reaction AlCpI2* → AlI2* + (Cp)* on Al/Sc-terminated Al3Sc(111) by harmonic transition-state theory on rev-vdW-DF2 (remark: this method missed its lab check on barriers) → log10 k_fwd (s⁻¹) at 200 °C 10.0, log10 k_fwd (s⁻¹) at 300 °C 10.5, log10 k_fwd (s⁻¹) at 400 °C 10.8, log10 of the reverse rate coefficient in s⁻¹ per surface site at 300 °C, for unit coverages of the reacting species 6.7, reactive sticking coefficient at 300 °C (log10) 0.0
gas-phase protolysis Pt(CH3)2(cod) + HI → Pt(CH3)(cod)I + CH4, cod: 1,5-cyclooctadiene by PBE0-D3(BJ)//ωB97X-D3(BJ) (remark: the same calculation in ωB97M-V missed its lab check on activation energies) → activation enthalpy ΔH‡ at 298 K for the singlet pathway from isolated reactants 6.8 kJ/mol
the gas-phase dissociation AlH2(SMe) → AlH(SMe) + H by r2SCAN-D4//ωB97X-D3(BJ) (remark: not checked against measurements) → BDE(0 K) 3.38 eV
the reaction Al(CH2CHCH2)I2* → Al(CH2CHCH2)I* + I* on Al/Ni-terminated NiAl(110) by harmonic transition-state theory on rev-vdW-DF2 (remark: this method missed its lab check on barriers; a bond is so stretched that an adsorbate may be little more than its pieces) → log10 k_fwd (s⁻¹) at 200 °C 10.4, log10 k_fwd (s⁻¹) at 300 °C 10.7, log10 k_fwd (s⁻¹) at 400 °C 10.9
aqueous-phase Si-Si bond-breaking reaction of OH⁻ with Si(OSiH3)(SiH3)2-SiH3 (a model compound for silicon underneath its native oxide layer), 3 additional explicit water molecules, 1 M etchant, associative mechanism by PBE0-D3(BJ)/SMD//B3LYP-D4 (remark: this method missed its lab check; rough, as its top isn't a saddle) → ΔG‡ at 25 °C (maximum rise in G from the reactants or any prior minimum) 40.5 kJ/mol, lg(k/s⁻¹) per bond from Eyring theory at 25 °C and c(etchant) = 1 mol/L 5.7
wurtzite AlN with charge-compensating vacancies on 2.08% of cation sites and 2.08% of N sites, unstressed, Al47N47 simulation cell, collective (uniform) polarization switching through a layered hexagonal intermediate structure by HSE06 on r2SCAN+rVV10 geometries (remark: not checked against measurements) → ferroelectric switching barrier 172.0 meV per formula unit
the reaction cyclo[C(CH)CHCHCHCHCH]* → cyclo[C(C)CHCHCHCHCH]* + H* on Mo(110) by rev-vdW-DF2 → C-H bond length in the transition state (breaking bond) 1.65 Å, ν_imag of the transition state (magnitude, slab frozen) 999 cm^-1, net Bader charge of the adsorbate at the transition state -1.82 e, E_ZPE(TS) − E_ZPE(IS) -0.12 eV
the reaction CH3CH(CH3)NCCHNC(CH3)CH3* → CH3CH(CH3)NCCHN* + CH3CCH3* on Co/Si-terminated CoSi(100) by harmonic transition-state theory on optB88-vdW//rev-vdW-DF2 (remark: the same calculation in rev-vdW-DF2 missed its lab check on barriers) → log10 k_fwd (s⁻¹) at 200 °C 2.8, log10 k_fwd (s⁻¹) at 300 °C 4.8, log10 k_fwd (s⁻¹) at 400 °C 6.2, log10 of the reverse rate coefficient in s⁻¹ per surface site at 300 °C, for unit coverages of the reacting species 5.4, reactive sticking coefficient at 300 °C (log10) 0.0
rutile SnO2 (space group #136), Fe-for-Sn substitution, charge -1, spin 5/2, about D2h symmetry, nucleus: O with 3 Sn at 2.05 to 2.07 Å, 4.67 Å from the atom with the most spin, mean of 2 alike by DFT-HSE06 → integrated p spin density inside the atomic PAW sphere 0.004 electrons
clean W(110) vs. a-Si3N4, σ(NH2) = 4.3 nm⁻², σ(NH) = 4.3 nm⁻², initial uptake of tetrakis(dimethylamido)hafnium after the inhibitor pyrrole (100 Pa; a full layer wherever it stays), precursor pressure at the surface 10 Pa by transition-state theory on rev-vdW-DF2//r2SCAN+rVV10 (no better than guessing on published processes) (remark: this method missed its lab check on sticking probabilities; first steps on ideal surfaces, not a film's selectivity; one patch of a glass that a learned potential made; the slab has a lower form; this approach missed its lab check on selectivity; uptake on Si3N4 is rough; uptake on W(110) is rough) → log10 uptake rate on W(110) minus log10 uptake rate on Si3N4 at 150 °C -10.5, log10 uptake rate on W(110) minus log10 uptake rate on Si3N4 at 250 °C -8.6, log10 uptake rate on W(110) minus log10 uptake rate on Si3N4 at 350 °C -7.2
[Al(HO2)3(H2O)3] species in an aqueous medium, octahedral, singlet, ligand bound by 3 O, protonated at O ×3; ligand, in any protonation state: peroxide by B3LYP-D4/C-PCM with 12 explicit outer waters → mean Al–O_ligand bond distance 1.879 Å, Al–water bond distance (avg.) 1.951 Å, n_HB donated to outer-shell waters 6, number of HOH···solute hydrogen bonds from the outer waters 5
hydroxylated (-111) face of monoclinic-phase HfO2 bearing 2.3 terminal and 2.3 bridging OH groups per square nanometer, C atom (in C9H17HfN2O3; bonded to H, O and 2 C; one of 2 alike) of the adsorbed product of the step O-Hf(C5H5)(NMe2)2* + O3 → O-Hf(NMe2)2(C5H5O3)* (earlier: HfCp(NMe2)3 binds at O-H and loses NMe2 as HNMe2), coverage = 0.76/nm2 by r2SCAN on r2SCAN+rVV10 geometries (remark: the product may have lower forms) → Q_Bader of C (ground state) 0.49 e, C Bader charge (core-hole state, incl. hole charge) -0.55 e, Bader electrons gained by the adsorbate upon core-hole creation (overestimates the charge transfer) 0.14